First-principles data

Sr2BrCl2I [P-6m2]; LDA; energy of formation: -2.2 eV per atom
Ta2O5 [Pbam]; rSCAN (remark: doubtful: it includes the strain energy of another functional's geometry); energy of formation: -3.0 eV per atom [expt.: Ta2O5 (β): formation enthalpy = -489 kcal/mol (powder, 298.15 K, combustion bomb calorimetry)]
Sc2AlInSi4O14 [C2]; RPBE (remark: doubtful: it includes the strain energy of another functional's geometry); energy of formation: -2.6 eV per atom
Mn3ZnF8 [P2/m]; PBE; energy of formation: -2.3 eV per atom
ordered Mg0.75Zn0.25O [Pmmm]; PBEsol; energy of formation: -2.4 eV per atom
ordered Si0.5Ge0.5 [I-4m2]; SevenNet-l3i5 (machine-learned potential); energy of formation: 0.0 eV per atom
W3MoTeSe7 [Pm]; r²SCAN (remark: doubtful: it includes the strain energy of another functional's geometry); energy of formation: -0.5 eV per atom
Mg2CdZnS4 [Pm]; LDA; energy of formation: -1.1 eV per atom
Ga5AlSbP5 [Cm]; PBE+D3(BJ) (remark: doubtful: it includes the strain energy of another functional's geometry); energy of formation: -0.3 eV per atom
Sr2HfTiO6 [Fm-3m]; PBEsol; energy of formation: -3.4 eV per atom
LiI3O8 [P-4]; SevenNet-0 (machine-learned potential); energy of formation: -0.6 eV per atom
IrPd [P4/mmm]; MACE-MPA-0 (machine-learned potential); energy of formation: 0.2 eV per atom